DFT results

Within ωB97X-D3(BJ), the gas-phase ligand exchange Cu(hfac)(cod) + AlH3 → CuH(cod) + AlH2(hfac) (cod: 1,5-cyclooctadiene, hfac: hexafluoroacetylacetonate) is found to have a distance between the Cu and O atoms of the reacting bond in the first reactant of 1.99 Å, a MBO(Cu–O) for the reacting bond in the first reactant of 0.80, a first reactant's Hirshfeld charge on copper of 0.42 e, a bond distance d(Al–H) (reactant 2, reacting bond) of 1.59 Å, an Al–H Mayer bond order in the second reactant (reacting bond) of 0.95 and a Hirshfeld charge of the aluminum atom in the second reactant of 0.49 e.
the product complex of the gas-phase ligand exchange Cu(dmap)2 + Zn(C2H5)2 → Cu(C2H5)(dmap) + Zn(C2H5)(dmap) (doublet; dmap: 1-dimethylamino-2-propoxide) was studied in ωB97X-D3(BJ), where its copper–oxygen distance for the bond that the reaction cleaves equals 2.03 Å, its Mayer bond index of the Cu-O bond that the reaction cleaves equals 0.67, its zinc–carbon distance for the bond that the reaction cleaves equals 4.54 Å, its Mayer bond index of the Zn-C bond that the reaction cleaves equals 0.00, its Cu-C internuclear distance for the bond formed in going from reactants to products equals 1.97 Å and its MBO(Cu–C) for the bond formed during the reaction equals 0.97.